First-principles data

| formula | space group | system | functional | remark | result |
|---|---|---|---|---|---|
| gas-phase dissociative ionization e⁻ + TeMePh → TeMe + Ph⁺ + 2 e⁻ | - | - | CCSD(T)//ωB97X-D3(BJ) | not checked against measurements | minimum energy thermochemically required for the reaction at 0 K 10.93 eV |
| aqueous hydrolysis of the Si-O bond of the silicon cluster model SiH2(SiH3)-OH | - | extra explicit H2O: 3, medium: pure water, mechanism: associative | B3LYP-D4/C-PCM | this method missed its lab check | free energy rise between the two structures that determine the ωB97M-V barrier (25 °C) 101.4 kJ/mol |
| a-SiO2 surface at a coverage of 4.1 OH/nm² | - | band of the bend of OH bonded to Si (the highest in wavenumber of 3 such; one mode per cell) at the reacting site after the step (O)2Hf(NEtMe)2* + H2O → (O)2Hf(NEtMe)(OH)* + HNEtMe (earlier: Hf(NEtMe)4 binds at O-H and loses NEtMe as HNEtMe, then the grafted group loses NEtMe as HNEtMe to another O-H), cell covering 1.5 square nanometres | r2SCAN+rVV10 | not checked against measurements; one small patch, and a learned potential made the glass; the product may have lower forms | surface-normal component of the infrared intensity per cell 34 km/mol |
| an O vacancy near the interface of HfO2/SiO2 on Si(001) | - | 0.9 Å into the amorphous HfO2 from interface 3, the second interface of SiO2 with HfO2, at a site bonded to 2 Hf + 1 Si | hybrid DFT (HSE06) | one site in one model; its rebonding leaves an atom further out short of a bond | spin-only total magnetic moment of the supercell, charge state +2 0.00 μ_B; closest Hf–Hf distance across the vacancy at charge +2 3.72 Å |
| Sc/H co-substituted tetragonal Hf0.5Zr0.5O2 of space group P42/nmc, with Sc on 6.25% of cation sites and H on 3.12% of anion sites | - | no applied stress, one SQS realization with cell contents Hf15Zr15Sc2O62H2 | DFT (LDA) | the same calculation in r2SCAN+rVV10 missed its lab check | orientationally averaged static dielectric constant, clamped cell 43.2; lowest principal low-frequency permittivity at constant strain, electronic plus ionic 19.8; middle eigenvalue of the static dielectric tensor at fixed strain 53.2; largest principal static εr at constant strain 56.7 |
| clean (-111)-oriented monoclinic ZrO2 surface | - | Si atom (in SiH3; bonded to 3 H, and to O of the surface) of reacted SiH3Cl (split into SiH3 (on O) and Cl (on Zr)), areal coverage of 0.75 per square nanometer | PBEsol ΔSCF on r2SCAN+rVV10 geometries | its lab check passed, but had no case like this; other products may be lower | Si 2p3/2 binding energy (referenced to the vacuum level of the adsorbate-free surface, calibrated to one measured line) 106.27 eV |
| free-standing TiO2 in the rutile structure (P42/mnm, (110) slab, thickness = 6 cation layers) | - | 2 × 1 lateral supercell, no passivation, Sc_Ti ×2 and V_O ×1 per 38 Å² cell, dopants in the outermost cation plane | LDA on r2SCAN+rVV10 geometries | the same calculation in r2SCAN+rVV10 missed its lab check | E_seg (vs. film center, < 0 favorable) -0.477 eV per Sc |
| a-InZnO (In:Zn = 1:3) | - | O atom (bonded to 4 Zn; 3.23 Å from the defect) at an O vacancy (charge 0; the missing O was bonded to 1 In and 3 Zn; nearest metals In at 1.7 Å, Zn at 1.8 Å, Zn at 2.1 Å, Zn at 2.5 Å and In at 3.3 Å) | DFT (r2SCAN) | not checked against measurements; a learned potential made the glass; it may ionize in a larger cell; with the core hole its sign may differ | O 1s binding energy shift in the initial-state approximation, relative to the O mean in the pristine film 0.17 eV; defect-induced initial-state shift in the O 1s binding energy of the same atom 0.17 eV |
| bixbyite In2O3 | Ia-3, cubic | nearest-neighbor Sn_{In}–Zn_{In} pair, charge 0, on the In site with 6 O at 2.13 to 2.23 Å and the In site with 6 O at 2.18 Å, atom: Sn with 6 O at 2.05 to 2.11 Å, part of the defect | r2SCAN ΔSCF | such values missed their lab check, which had only other elements | Sn 3d binding energy minus that of tin substituting for indium in charge state +1 -0.50 eV; Sn 3d BE shift due to initial-state effects, relative to the Sn-on-In defect at q = +1 -0.49 eV; final-state component of the Sn 3d CLS (vs. Sn_In with q = +1) -0.01 eV |
| Al(dmap)(CH3)* → Al(CH3)* + dmap* on the Al-terminated NiAl(100) surface | - | dmap: 1-dimethylamino-2-propoxide | r2SCAN+rVV10//rev-vdW-DF2 | the same calculation in rev-vdW-DF2 missed its lab check; the barrier may be far too high, as the path may not begin at the reactant's lowest pose; DFT didn't follow the whole path | Ea from the adsorbed reactant 0.64 eV |
| Sb at the Mo(110)/Ru(0001) coincidence interface | - | one impurity atom per 1.05 nm², near-coincidence match of 15:16 surface cells, in-plane rotation 24.7°, misfit accommodated by straining the ruthenium 3% and 0.9% | DFT (r2SCAN) | not checked against measurements; an idealized interface, with no sites tried inside the Ru | E_seg at the most favorable segregation site, relative to a substitutional site in bulk Mo (negative if bound) -0.57 eV |
| Si(100)-2×1 surface with one OH and one H per dimer and all OH groups aligned on one side of the row | - | reaction O-H* + O-Sn(NMe2)3* → (O)2Sn(NMe2)2* + HNMe2 (later ligand exchange; following O-H* + Sn(NMe2)4 → O-Sn(NMe2)3* + HNMe2; the grafted Sn is bonded to one O of the surface), calculated in a cell of 1.18 square nanometers | r2SCAN+rVV10 | its k-points omit Γ, so the gap may be too wide; may be largely strain | vacuum-referenced highest occupied level of the reacted slab once any volatile product has desorbed -4.34 eV; slab ε_LUMO referenced to the vacuum level (after the step, any evolved gas removed) -2.84 eV |
| α-TeO2 | - | point defect Pb_{Te} | DFT (r2SCAN) | this charge state isn't settled | nearest-neighbour Pb–O distance, charge state +3 2.25 Å; off-center distance of the Pb dopant, charge state +3 1.06 Å; nearest-neighbour Pb–O distance, charge state 0 2.09 Å; off-center distance of the Pb dopant, charge state 0 0.02 Å; nearest-neighbour Pb–O distance, charge state -1 2.19 Å; off-center distance of the Pb dopant, charge state -1 0.21 Å |
| InGaZnO4 (R3m) with Nb on 25% of the Zn sites (3.1×10²¹ cm⁻³) | - | crystal with Ga and Zn in separate layers, periodic array of neutral dopants, at the undoped r2SCAN lattice, no spin-orbit coupling | HSE06 on r2SCAN geometries | not checked against measurements; unreliable, as the coarse k-mesh may polarize the carriers falsely | CBM spin splitting (minority − majority) 0.094 eV |
| β-Si3N4(10-10) surface terminated with 4.5 NH2 and 4.5 NH per nm² | - | band of the Hf-N stretch of N bonded to two C and Hf (mixed with the rock of CH3 bonded to N; 2 modes per cell) at the reacting site after the step N-H* + Hf(NMe2)4 → N-Hf(NMe2)3* + HNMe2, cell covering 1.3 square nanometres | rev-vdW-DF2 | the product may have lower forms | mean bond distance of the stretching bonds 2.067 Å |
| zirconium-doped rocksalt Zn0.67Mg0.33O, dopant site fraction 4.17%, compensating cation-vacancy site fraction 4.17% | - | no applied stress, one SQS realization with cell contents Zn28Mg16Zr2O48 | HSE06 on r2SCAN+rVV10 geometries | not checked against measurements | ΔE_VBM with respect to the wurtzite phase (aligned at anion sites) 0.26 eV; shift of the conduction band minimum from its wurtzite-phase value, referenced to the anions 0.63 eV |
| a-GaZnO (Ga:Zn = 1:1) | - | O atom (bonded to 3 Ga; 3.54 Å from the defect) at an O vacancy (charge +2; the missing O was bonded to 2 Ga and 1 Zn; nearest metals Zn at 2.1 Å, Ga at 2.1 Å, Ga at 2.5 Å, Ga at 3.1 Å and Ga at 3.7 Å) | DFT (r2SCAN) | not checked against measurements; a learned potential made the glass; includes a lasting rearrangement of the glass; without the cell's charged background, about 0.2 eV higher per unit of positive charge; with the core hole its sign may differ | O 1s binding energy shift in the initial-state approximation, relative to the O mean in the pristine film -0.10 eV; defect-induced initial-state shift in the O 1s binding energy of the same atom -0.19 eV |
| bare, unpassivated amorphous HfO2 | - | O atom (in C5H7O2; bonded to C, and to Hf of the surface; one of 2 alike) of reacted acetylacetone (enol) (split into C5H7O2 (on Hf) and H (on O)), areal coverage of 0.84 per square nanometer | HSE06 ΔSCF on r2SCAN+rVV10 geometries | not checked against measurements; one small patch, and a learned potential made the glass; other products may be lower | O 1s XPS chemical shift from O bound to C in gas-phase acetylacetone (Hacac) 0.41 eV |
| bare Ir(111) surface | - | surface Ir atom (bonded to 9 Ir, and to C of the adsorbate; 0.1 Å above the adsorbate-free surface's top heavy atom) beside intact adsorbed RuCp2, areal coverage of 0.98 per square nanometer | PBEsol ΔSCF on r2SCAN+rVV10 geometries | its lab check passed, but had no case like this; partly dissociated, with a bond stretched by over 18%; at best metastable, as a reacted form is lower | Ir 4f7/2 core-level binding energy relative to EF (calibrated against one experimental peak) 60.51 eV; Ir 4f7/2 BE shift from the substrate signal -0.30 eV |
| Ru(CH2CHCHCH2)(PhEt) adsorbed on Ru(10-15) precovered with 5.9 O per nm² | - | 1.69 nm² cell, PhEt: ethylbenzene | rev-vdW-DF2 | the layer rearranges into a higher form than its reference, and a lower one may exist; the search may have missed a lower arrangement of the layer | shortest bond from adsorbate Ru to surface Ru 2.64 Å; d_min(C–Ru), adsorbate C to surface Ru 2.16 Å; max. C-C bond length (adsorbate) 1.54 Å; longest intra-adsorbate Ru-C bond length 2.31 Å |
| CdBr(H2O)5⁺ (aq) | - | distorted octahedral, S = 0 | ωB97M-V/SMD//B3LYP-D4 with no outer waters | - | Cd–Br Wiberg bond index 0.30; WBI(Cd–OH₂) 0.09 |
| gaseous WF6(thf) | - | name: hexafluoro(tetrahydrofuran)tungsten | binary-encounter-Bethe (BEB) theory on Hartree-Fock orbitals with an ωB97M-V threshold | not checked against measurements | 12 eV total electron ionisation (EI) cross-section 0.0753 Å²; 15 eV total electron ionisation (EI) cross-section 0.441 Å²; 20 eV total electron ionisation (EI) cross-section 2.56 Å²; 30 eV total electron ionisation (EI) cross-section 8.51 Å²; 50 eV total electron ionisation (EI) cross-section 15.1 Å²; 70 eV total electron ionisation (EI) cross-section 17.7 Å² |
| missing O atom with S added, near the boundary of amorphous La2O3 on amorphous SiO2 | - | distance from interface 1 into the amorphous La2O3: 0.5 Å | hybrid DFT (HSE06) | one site in one model; shallow levels aren't counted; includes a wider rearrangement of the stack; its depth differs with its charge | stable charge state at the VBM of amorphous La2O3 2 e; stable charge state with the Fermi level at the conduction band minimum of a-La2O3 -2 e |
| a-InZnO (In:Zn = 1:5) | - | O atom (neighbours Zn at 1.91 Å (which has 3 O), Zn at 1.98 Å (4 O), Zn at 2.05 Å (4 O), In at 2.27 Å (5 O); 1.65 Å from the defect) at an O vacancy (charge +2; the missing O was bonded to 4 Zn; nearest metals Zn at 1.9 Å, Zn at 2.2 Å, Zn at 2.5 Å, Zn at 2.5 Å and Zn at 3.3 Å), spectrum broadened by 1 eV, photon energies calibrated using the experimental ZnO peak | r2SCAN with a full core hole | not checked against measurements; a learned potential made the glass | O K-edge XAS peak cross-section (1st of 4 peaks) 1.20 Mb; σ_peak (O K-edge, 2nd of 4 peaks) 0.69 Mb; oxygen K-edge X-ray absorption cross section at peak 3 of 4 0.44 Mb; cross section at the 4th of 4 maxima in the O K-edge XANES 0.46 Mb |
| reaction Ta((CH3)3CN)(HN(CH3)2)(N(CH3)2)(NH)* → Ta((CH3)3CN)(N(CH3)2)(NH)* + HN(CH3)2* on N-terminated ε-TaN(10-11) | - | - | optB88-vdW//rev-vdW-DF2 | this method puts whole depositions too far uphill | reaction energy E_rxn, non-interacting separate adsorbates -1.11 eV |
| amorphous In-Ga oxide (In:Ga = 2:1) | - | O atom (neighbours Ga at 1.93 Å (which has 5 O), In at 2.08 Å (5 O), Ga at 2.21 Å (4 O), In at 2.40 Å (6 O); 3.01 Å from the defect) at interstitial H (charge -1; as H on metal; nearest metals Ga at 1.6 Å, In at 2.1 Å, Ga at 3.0 Å, Ga at 3.1 Å and Ga at 3.4 Å) | r2SCAN ΔSCF | not checked against measurements; a learned potential made the glass; usually not the lowest form at this charge; without the cell's charged background, about 0.2 eV higher per unit of positive charge | ΔBE(O 1s) relative to the O mean in the defect-free film -0.36 eV |
| In-Ga-Zn oxide (amorphous, 2:1:2 metal atomic ratio) | - | In atom (bonded to 5 O; to 6 O without the defect; 3.08 Å from the defect) at interstitial H (charge -1; as H on metal; nearest metals Zn at 1.6 Å, Ga at 1.8 Å, In at 2.8 Å, In at 3.1 Å and In at 3.3 Å) | HSE06 on r2SCAN geometries | such values missed their lab check, which had only other elements; a learned potential made the glass; usually not the lowest form at this charge | indium-115 quadrupolar coupling C_Q 236 MHz |
| clean InAs(001)-β2(2×4) | - | reaction PH3(g) → PH2* + H* (dissociative adsorption; PH2 goes to the In atom and H to the As atom) at a threefold atom at the trench's edge and the dimer atom that it bears (bare In and bare As), 2.96 nm² cell | rev-vdW-DF2//r2SCAN+rVV10 | not checked against measurements | precursor-state adsorption energy before reaction (negative = bound) -0.53 eV; reaction energy relative to the separated reactants -0.41 eV |
| the aqueous cleavage of the Si-N bond of Si(OH)3-NHSiH3 (a cluster model of silicon nitride) by OH⁻ | - | 2 further explicit waters, etchant at 1 mol/L, associative path | ωB97M-V/SMD//B3LYP-D4 | this method missed its lab check; the change with temperature is unreliable; ωB97M-V's Si-N barriers are far below those from measured etch rates | overall free-energy barrier ΔG‡ (80 °C, largest climb from the reactants or any earlier minimum) 55.1 kJ/mol; log10 of the per-bond transition state theory rate in s⁻¹ at 80 °C in 1 M etchant 4.7 |
| gaseous Hf(CF3)(NMe2)3 | - | name: tris(dimethylamido)(trifluoromethyl)hafnium | ωB97M-V//ωB97X-D3(BJ) | not checked against measurements; the ion is at best metastable | negative-ion vertical detachment energy 1.04 eV |
| zincite (ZnO) | - | nearest-neighbor S_{O}–v_{O} pair, spin-polarized, total moment 1 μB at charge state +1 and 0 μB at charge state 0 | DD-r2SCAN | one charge is never the lowest (negative U); such values missed their lab check | luminescence band width at 0 K for capture of a hole by the defect with charge 0 0.39 eV |
| ZrSi2 (zirconium silicide) | Cmcm, orthorhombic | point defect Sn_{Zr} | PBEsol on r2SCAN geometries | not checked against measurements | dissolution energy of Sn with elemental bulk Sn and Zr as reference states 5.11 eV |